At the PBEsol on r2SCAN+rVV10 geometries level, a free-standing La2O3 (0001) thin film of 6 cation layers (hexagonal, P-3m1) (indexed on a 3.9 × 3.9 × 6.1 Å cell, 2×2 cell, bare, doped with 1 Si for La and 1 N for O per 53 Å² cell, dopants in the middle layers) (remark: not checked against measurements) shows a solution energy (taking up α-cristobalite and NH3 and giving off hexagonal La2O3 and H2O) of 3.157 eV per Si and a magnitude of the change on doping in the vacuum-level step of 0.26 eV.
At the r2SCAN+rVV10 level, an isolated slab with 6 metal-atom layers built from bulk P21/c Hf0.5Zr0.5O2 in the (001) orientation (Hf and Zr in alternate planes, 2×1 cell, bare, doped with 1 Si for Hf per 53 Å² cell, dopants in the second cation layer at the face with the lower vacuum level before doping) (remark: not checked against measurements) shows a solution energy (taking up α-cristobalite and giving off monoclinic HfO2) of 1.158 eV per Si and a change on doping in the vacuum-level step (face with the higher vacuum level before doping minus face with the lower vacuum level before doping) of -0.07 eV.
According to r2SCAN on r2SCAN+rVV10 geometries, an unsupported 6-cation-layer HfO2 (101) slab cleaved from the tetragonal P42/nmc phase (indexed on a 3.6 × 3.6 × 5.2 Å cell, with 2 H2O taken up on each face, doped with 1 Si for Hf per 45 Å² cell, dopants in the middle layers) (remark: not checked against measurements) has a solution energy (taking up α-cristobalite and giving off monoclinic HfO2) of 0.985 eV per Si.